Computed values

With DFT (r2SCAN), we obtain for La3LuO9Sc2 in #156 ((0001) plane strained biaxially by -2%) an energy relative to the unstrained cell of 9.718 meV/atom and a mean in-plane stress, positive in tension of -5.464 GPa. Calculations on CaCl3Li in #36 (+2.25% [001]/[010] shear strain) with r²SCAN+D3(BJ) yield an energy relative to the unstrained cell of 0.489 meV/atom and a shear stress of 0.337 GPa. With MACE-MPA-0 (machine-learned potential), we obtain for Co3Ni in #166 ((0001) plane strained biaxially by -1.5%) an energy relative to the unstrained cell of 7.259 meV/atom and a mean in-plane stress, positive in tension of -7.409 GPa. Calculations on Cs2NbI6 in Fm-3m (+2.4% biaxial strain in the (110) plane, other dimensions held) with PET-OMAD-S (machine-learned potential) yield an energy relative to the unstrained cell of 3.394 meV/atom and a mean in-plane stress, positive in tension of 0.539 GPa.